DFT results

| Compound | Symmetry | System | Theory | Remark | Result | lab value |
|---|---|---|---|---|---|---|
| cubic AgCuNi2 | F-43m | - | DFT (LDA) | - | density of states within about 0.2 eV of the Fermi level 1.304 states/eV per atom; mean Fermi velocity 1.590 10⁵ m/s; spin polarisation near the Fermi level -26.36 %; largest spin moment on one atom 0.135 μB | - |
| cubic Bi2Rb | Fd-3m | keeping the CsBi2 lattice | DFT (r2SCAN) | doubtful | density of states within about 0.2 eV of the Fermi level 0.656 states/eV per atom | - |
| monoclinic Co2FeSe4 | C2/m | - | DFT (PBE) | - | density of states within about 0.2 eV of the Fermi level 0.570 states/eV per atom; spin polarisation near the Fermi level -2.29 %; largest spin moment on one atom 2.145 μB | - |
| GeSb2Se2Te2 | R3m | - | revPBE | doubtful | density of states within about 0.2 eV of the Fermi level 0.191 states/eV per atom | - |
| Ti4C3N | Pm-3m | - | DFT (PBEsol) | - | density of states within about 0.2 eV of the Fermi level 0.225 states/eV per atom | - |
| tetragonal AlAuTeSe | P4/nmm | -1.5% biaxial strain in (001), no Poisson relaxation | rev-vdW-DF2 | - | density of states within about 0.2 eV of the Fermi level 0.234 states/eV per atom; energy relative to the unstrained cell 6.735 meV/atom; mean in-plane stress, positive in tension -3.150 GPa | - |
| orthorhombic Cd3PSb | Pmm2 | - | DFT (r2SCAN) | - | density of states within about 0.2 eV of the Fermi level 0.160 states/eV per atom | - |
| In2AsAl2N5 | R3m | - | PBE+SOC | - | density of states within about 0.2 eV of the Fermi level 0.081 states/eV per atom | - |
| orthorhombic WTaN2 | Pmm2 | - | vdW-DF2 | - | density of states within about 0.2 eV of the Fermi level 0.441 states/eV per atom; mean Fermi velocity 4.474 10⁵ m/s | - |
| rhombohedral TaSi4C3Ge2 | R3m | - | GFN1-xTB (tight binding) | - | density of states within about 0.2 eV of the Fermi level 0.429 states/eV per atom | - |
| TlBi2 | P6/mmm | - | DFT (LDA) | - | density of states within about 0.2 eV of the Fermi level 0.471 states/eV per atom; mean Fermi velocity 10.75 10⁵ m/s; shear modulus (Hill average) 12.65 GPa; Young's modulus (Hill average) 35.02 GPa; elastic constant C11 75.48 GPa; elastic constant C12 62.70 GPa | - |
| orthorhombic PbSiGe2 | Pmm2 | shear strain of +2.25% between the [100] and [001] directions | DFT (r2SCAN) | - | density of states within about 0.2 eV of the Fermi level 0.049 states/eV per atom | - |
| fluorite-type Si2Ni | - | - | revPBE | - | density of states within about 0.2 eV of the Fermi level 0.310 states/eV per atom; mean Fermi velocity 6.982 10⁵ m/s | - |
| NbPBr | P-6m2 | on the lattice of NbPCl | PBE+D3(BJ) | - | density of states within about 0.2 eV of the Fermi level 0.371 states/eV per atom | - |
| 4H-silver | - | - | revPBE | - | density of states within about 0.2 eV of the Fermi level 0.270 states/eV per atom; mean Fermi velocity 13.70 10⁵ m/s | - |
| rhombohedral FeMn3Si4 | R3 | - | DFT (PBE) | - | density of states within about 0.2 eV of the Fermi level 0.710 states/eV per atom; spin polarisation near the Fermi level -52.94 %; largest spin moment on one atom 0.898 μB | - |
| tetragonal Ni3Mn3Fe2 | P-4m2 | keeping the Fe2Pt3Ni3 lattice | SCAN | - | density of states within about 0.2 eV of the Fermi level 0.721 states/eV per atom; spin polarisation near the Fermi level -51.34 %; largest spin moment on one atom 3.731 μB | - |
| ε-TiH2 | I4/mmm | -1.6% biaxial strain in the (001) plane | DFT (PBEsol) | - | density of states within about 0.2 eV of the Fermi level 0.514 states/eV per atom; mean Fermi velocity 2.026 10⁵ m/s; energy relative to the unstrained cell 1.810 meV/atom; mean in-plane stress, positive in tension -1.241 GPa | - |
| rutile WO2 | P42/mnm | - | DFT (LDA) | doubtful | density of states within about 0.2 eV of the Fermi level 0.258 states/eV per atom | - |
| hexagonal In2CdGeO6 | P-6m2 | pressurized to 10 GPa | DFT (LDA) | - | density of states within about 0.2 eV of the Fermi level 0.087 states/eV per atom | - |
| orthorhombic NbTi2CN2 | Immm | - | DFT (PBEsol) | - | density of states within about 0.2 eV of the Fermi level 0.363 states/eV per atom | - |
| orthorhombic TiZrN | Pmn21 | - | RPBE | - | density of states within about 0.2 eV of the Fermi level 0.507 states/eV per atom | - |
| tetragonal FePd | P4/mmm | keeping the NiFe lattice | r²SCAN+rVV10 | - | density of states within about 0.2 eV of the Fermi level 0.448 states/eV per atom; mean Fermi velocity 6.572 10⁵ m/s; spin polarisation near the Fermi level -47.42 %; largest spin moment on one atom 2.906 μB | unstrained FePd (disordered fcc, Fm-3m): ordered moment 2.85 μB (for Fe, atomically disordered, neutron diffraction) |
| rhombohedral V2Te3 | R-3 | (0001) biaxial strain, ε = -1% | DFT (LDA) | - | density of states within about 0.2 eV of the Fermi level 1.208 states/eV per atom; spin polarisation near the Fermi level 69.60 %; largest spin moment on one atom 1.823 μB | - |